DFT results

crystal  symmetry  method  result
Rb2CaHgBr6  P21/c  r²SCAN+rVV10  ⟨q_Bader⟩(Rb) 0.86 e; ⟨q_Bader⟩(Ca) 1.55 e; ⟨q_Bader⟩(Hg) 0.82 e; ⟨q_Bader⟩(Br) -0.68 e
monoclinic Ca3Ge4Pd2  C2/m, monoclinic  DFT (r2SCAN)  ⟨q_Bader⟩(Ca) 1.39 e; ⟨q_Bader⟩(Pd) -0.86 e; ⟨q_Bader⟩(Ge) -0.62 e
rhombohedral Ag2Cl6HgPb  R3, rhombohedral  r²SCAN+rVV10  ⟨q_Bader⟩(Ag) 0.62 e; ⟨q_Bader⟩(Pb) 1.34 e; ⟨q_Bader⟩(Hg) 0.96 e; ⟨q_Bader⟩(Cl) -0.59 e
VCr2Si6  C222  DFT (r2SCAN)  ⟨q_Bader⟩(V) 0.84 e; ⟨q_Bader⟩(Cr) 0.47 e; ⟨q_Bader⟩(Si) -0.30 e
monoclinic Mg5Pd6Sc  P2/m, monoclinic  DFT (r2SCAN)  ⟨q_Bader⟩(Sc) 1.62 e; ⟨q_Bader⟩(Mg) 1.58 e; ⟨q_Bader⟩(Pd) -1.59 e
monoclinic As4Ni2Pd2Ti2Zr  Pm, monoclinic  DFT (r2SCAN)  ⟨q_Bader⟩(Zr) 1.64 e; ⟨q_Bader⟩(Ti) 1.46 e; ⟨q_Bader⟩(Ni) -0.19 e; ⟨q_Bader⟩(Pd) -0.46 e; ⟨q_Bader⟩(As) -0.82 e
trigonal Li2S2Zn  P3m1, trigonal  DFT (r2SCAN)  ⟨q_Bader⟩(Li) 0.89 e; ⟨q_Bader⟩(Zn) 0.90 e; ⟨q_Bader⟩(S) -1.34 e
MgMo2O4  Cm  r²SCAN+U  ⟨q_Bader⟩(Mg) 1.75 e; ⟨q_Bader⟩(Mo) 1.89 e; ⟨q_Bader⟩(O) -1.38 e
hexagonal Ir3NbY2  P63/mmc, hexagonal  DFT (r2SCAN)  ⟨q_Bader⟩(Y) 1.66 e; ⟨q_Bader⟩(Nb) 1.05 e; ⟨q_Bader⟩(Ir) -1.46 e
monoclinic CuIr2La2  C2/c, monoclinic  DFT (r2SCAN)  ⟨q_Bader⟩(La) 1.39 e; ⟨q_Bader⟩(Ir) -1.28 e; ⟨q_Bader⟩(Cu) -0.23 e
tetragonal InNSc2Zr  P4/mmm, tetragonal  DFT (r2SCAN)  ⟨q_Bader⟩(Sc) 1.45 e; ⟨q_Bader⟩(Zr) 1.25 e; ⟨q_Bader⟩(In) -2.07 e; ⟨q_Bader⟩(N) -2.09 e
Li2NiZrO4  I-4m2  r²SCAN+U  ⟨q_Bader⟩(Li) 0.90 e; ⟨q_Bader⟩(Ni) 1.26 e; ⟨q_Bader⟩(Zr) 2.63 e; ⟨q_Bader⟩(O) -1.42 e